Computed values

* hexagonal Ti$_2$Nb$_3$Si$_3$ in P6$_3$/mcm, No. 193: r²SCAN crystallographic density D$_x$ 6.10 g/cm3, energy relative to the most stable decomposition products 88 meV atom⁻¹, atomisation energy per atom 6.05 eV per atom, density of states at the Fermi level 0.97 per eV per atom
* orthorhombic CuTaS$_3$ in Pnma, No. 62: r²SCAN crystallographic density D$_x$ 5.68 g/cm3, energy relative to the most stable decomposition products -42 meV atom⁻¹, atomisation energy per atom 5.06 eV per atom
* orthorhombic CaPtGe in Pnma, No. 62: GGA-PBE crystallographic density D$_x$ 8.49 g/cm3, atomisation energy per atom 4.63 eV per atom, density of states at the Fermi level 0.45 per eV per atom
* clinopyroxene CaZnGe$_2$O$_6$ in C2/c, No. 15: r²SCAN crystallographic density D$_x$ 4.82 g/cm3, energy relative to the most stable decomposition products 10 meV atom⁻¹, atomisation energy per atom 4.99 eV per atom
* orthorhombic CaPtAl$_2$ in Cmcm, No. 63: GGA-PBE crystallographic density D$_x$ 5.97 g/cm3, energy relative to the most stable decomposition products -24 meV atom⁻¹, atomisation energy per atom 4.43 eV per atom, density of states at the Fermi level 0.41 per eV per atom
* hexagonal NbSeS in P6$_3$/mmc, No. 194: GGA-PBE crystallographic density D$_x$ 4.60 g/cm3, energy relative to the most stable decomposition products 11 meV atom⁻¹, atomisation energy per atom 5.19 eV per atom, density of states at the Fermi level 1.02 per eV per atom
* tetragonal HfMoS in P4/nmm, No. 129: r2SCAN+rVV10 crystallographic density D$_x$ 9.74 g/cm3, energy relative to the most stable decomposition products 146 meV atom⁻¹, atomisation energy per atom 6.27 eV per atom, density of states at the Fermi level 0.29 per eV per atom
* tetragonal LaPtP in I4$_1$md, No. 109: r2SCAN+rVV10 crystallographic density D$_x$ 9.62 g/cm3, atomisation energy per atom 6.17 eV per atom, density of states at the Fermi level 0.41 per eV per atom
* orthorhombic LaThPbSb in Pmm2, No. 25: GGA-PBEsol crystallographic density D$_x$ 8.81 g/cm3, density of states at the Fermi level 0.31 per eV per atom
* Y2ThPd in Pnma: r²SCAN crystallographic density D$_x$ 7.50 g/cm3, energy relative to the most stable decomposition products 57 meV atom⁻¹, atomisation energy per atom 4.98 eV per atom, density of states at the Fermi level 1.18 per eV per atom
* monoclinic CaHPO$_4$ in Cc, No. 9: r²SCAN crystallographic density D$_x$ 2.98 g/cm3, energy relative to the most stable decomposition products 22 meV atom⁻¹, atomisation energy per atom 5.31 eV per atom; vs experimental value: CaHPO4 (P-1): density 2.89 g/cm³
* trigonal WB$_3$ in P-3m1, No. 164: r²SCAN crystallographic density D$_x$ 10.28 g/cm3, energy relative to the most stable decomposition products 19 meV atom⁻¹, atomisation energy per atom 6.93 eV per atom, density of states at the Fermi level 0.08 per eV per atom
* triclinic SrAlH$_4$I in P-1, No. 2: r²SCAN crystallographic density D$_x$ 2.83 g/cm3, energy relative to the most stable decomposition products 35 meV atom⁻¹, atomisation energy per atom 2.89 eV per atom
* delafossite LaCuO$_2$ in R-3m, No. 166: r2SCAN+rVV10 crystallographic density D$_x$ 5.43 g/cm3, energy relative to the most stable decomposition products 55 meV atom⁻¹, atomisation energy per atom 6.01 eV per atom
* Rb3BrCl2 in P4/mmm: r2SCAN+rVV10 crystallographic density D$_x$ 3.65 g/cm3, energy relative to the most stable decomposition products 5 meV atom⁻¹, atomisation energy per atom 3.28 eV per atom
* cubic AlN in F-43m, No. 216: r2SCAN+rVV10 crystallographic density D$_x$ 3.27 g/cm3, energy relative to the most stable decomposition products 24 meV atom⁻¹, atomisation energy per atom 5.92 eV per atom; vs experimental value: AlN (P63mc): cohesive energy 1113 kJ/mol (heats of formation); AlN (wurtzite, P63mc): density 3.3 g/cm³ (298 K)
* trigonal Cu$_2$ThN$_2$ in P-3m1, No. 164: r²SCAN crystallographic density D$_x$ 9.72 g/cm3, energy relative to the most stable decomposition products 318 meV atom⁻¹, atomisation energy per atom 5.20 eV per atom
* tetragonal ordered TlI$_{0.5}$Cl$_{0.5}$ in P4/mmm, No. 123: r2SCAN+rVV10 crystallographic density D$_x$ 7.45 g/cm3, energy relative to the most stable decomposition products 21 meV atom⁻¹, atomisation energy per atom 2.82 eV per atom
* tetragonal CdI$_2$ in P4$_2$/nmc, No. 137: r2SCAN+rVV10 crystallographic density D$_x$ 4.99 g/cm3, atomisation energy per atom 2.09 eV per atom; vs experimental value: CdI2 (phase not stated): cohesive energy 1.82 eV per atom (heats of formation); CdI2 (α): density 5.67 g/cm³
* tetragonal DyCu2Si2 in I4/mmm: r²SCAN crystallographic density D$_x$ 7.42 g/cm3, energy relative to the most stable decomposition products -121 meV atom⁻¹, density of states at the Fermi level 0.22 per eV per atom
* HfFeSb in F-43m: r²SCAN crystallographic density D$_x$ 10.30 g/cm3, energy relative to the most stable decomposition products 82 meV atom⁻¹, atomisation energy per atom 4.86 eV per atom, density of states at the Fermi level 0.39 per eV per atom
* cubic ErNiBi in F-43m, No. 216: LDA crystallographic density D$_x$ 11.72 g/cm3
* krutaite (CuSe$_2$): r²SCAN crystallographic density D$_x$ 6.38 g/cm3, energy relative to the most stable decomposition products 6 meV atom⁻¹, atomisation energy per atom 3.11 eV per atom, density of states at the Fermi level 0.57 per eV per atom
* orthorhombic KBaVO$_4$ in Pnma, No. 62: r²SCAN crystallographic density D$_x$ 4.07 g/cm3, energy relative to the most stable decomposition products -27 meV atom⁻¹, atomisation energy per atom 5.58 eV per atom
* trigonal Hf$_4$Hg$_2$CN$_2$ in P-3m1, No. 164: r2SCAN+rVV10 crystallographic density D$_x$ 14.30 g/cm3, atomisation energy per atom 6.25 eV per atom, density of states at the Fermi level 0.25 per eV per atom
* O3-NaCrO$_2$ in R-3m, No. 166: r2SCAN+U crystallographic density D$_x$ 4.37 g/cm3
* NiOsIr2 in P4/mmm: r²SCAN crystallographic density D$_x$ 19.69 g/cm3, atomisation energy per atom 6.73 eV per atom, density of states at the Fermi level 0.979 per eV per atom
* CsTaNbS4 in Cmm2: r²SCAN crystallographic density D$_x$ 5.12 g/cm3, energy relative to the most stable decomposition products -14 meV atom⁻¹, atomisation energy per atom 5.28 eV per atom, density of states at the Fermi level 0.34 per eV per atom
* gudmundite (FeSbS): r2SCAN+rVV10 crystallographic density D$_x$ 7.13 g/cm3, energy relative to the most stable decomposition products 59 meV atom⁻¹, atomisation energy per atom 3.89 eV per atom; vs experimental value: density 6.978 g/cm³ (gudmundite, 298 K, X-ray diffraction)
* Nb5Se6S4 in P-6m2: GGA-PBE crystallographic density D$_x$ 5.03 g/cm3, energy relative to the most stable decomposition products 17 meV atom⁻¹, atomisation energy per atom 5.13 eV per atom, density of states at the Fermi level 0.98 per eV per atom
* alpha-NaAlO2 in R-3m: r²SCAN crystallographic density D$_x$ 3.63 g/cm3, energy relative to the most stable decomposition products 28 meV atom⁻¹, atomisation energy per atom 5.37 eV per atom; vs experimental value: density 3.61 g/cm³ (α-NaFeO2 type, high-pressure form, synthesised at 110 kbar and 900 C)
* monoclinic Na$_3$FeO$_4$ in C2/m, No. 12: r2SCAN+U crystallographic density D$_x$ 3.64 g/cm3, density of states at the Fermi level 0.258 per eV per atom